Computed values

| compound | symmetry | method | formation energy [eV/atom] | experiment |
|---|---|---|---|---|
| Mo1 Nb2 O6 | No. 13 | r2SCAN+U | -2.63 | - |
| O3 Ta1 Zn1 | No. 162 | r²SCAN | -2.40 | - |
| Bi4 Ge1 S4 | No. 164 | r2SCAN+D4 | -0.24 | - |
| LuTaC2 | R-3m | r²SCAN | -0.75 | - |
| Cu2 Ge1 S2 Te2 Zn1 | No. 31 | r²SCAN | -0.37 | - |
| Al2 B2 Ba1 O7 | No. 155 | r2SCAN0 | -3.12 | - |
| ordered Mg0.5Zn0.5Te0.5Se0.5 | No. 29 | r²SCAN | -0.99 | - |
| Ca8 Mn3 N8 | No. 12 | r²SCAN | -0.99 | - |
| tristrontium uranate (Sr3UO6) | No. 14 | r²SCAN | -3.35 | Sr3UO6 (P21): formation enthalpy = -760.2 kcal/mol (298 K, solution calorimetry) |
| Ga1 La1 Se2 | No. 166 | r²SCAN | -1.45 | - |
| Nd1 Pr1 Sb4 | No. 12 | rev-vdW-DF2 | -0.84 | - |
| Li3Zn2Sn4 | P63/mmc | r2SCAN+rVV10 | -0.28 | - |
| Mg1 Pd3 Y2 | No. 164 | r²SCAN | -0.82 | - |
| Cr1 In3 O6 | No. 206 | r²SCAN | -1.96 | - |
| perovskite SrIrO3 | No. 62 | r²SCAN | -1.79 | - |
| Cd2 Mg1 S3 | No. 36 | r²SCAN | -1.09 | - |
| Ba3 O5 Rh1 | No. 71 | r²SCAN | -2.28 | - |
| In1 P1 Pd5 | No. 123 | r²SCAN | -0.60 | - |
| Ag4 Sn4 Sr3 | No. 71 | r²SCAN | -0.46 | - |
| Ba1 Bi2 O4 | No. 12 | HSE06+D3 | -1.73 | - |
| Mn1 O4 Sc2 | No. 227 | r²SCAN | -3.29 | - |
| Ge1 Hg1 Na2 Te4 | No. 121 | HSE | -0.50 | - |
| Ag1 La1 O1 Te1 | No. 129 | r²SCAN | -2.12 | - |
| Ba1 Cu1 Sc1 Se3 | No. 63 | r²SCAN | -1.74 | - |
| S1 Sb4 Se2 | No. 166 | r2SCAN+D4 | -0.18 | - |
| MnCo3Ge2 | P-3m1 | r²SCAN | -0.17 | - |
| Ge1 In1 Sr2 | No. 11 | r2SCAN+rVV10 | -0.65 | - |
| Ge2 La1 Ru1 | No. 11 | r²SCAN | -0.74 | - |
| I3 Rh1 Te6 | No. 167 | HSE06+D3 | -0.26 | - |
| Sb2 Si2 Y5 | No. 64 | r²SCAN | -1.08 | - |
| La4BiTe7 | P-4m2 | r2SCAN+rVV10 | -1.60 | - |
| Cu6 Fe2 S12 Sn3 Zn1 | No. 82 | r²SCAN | -0.51 | - |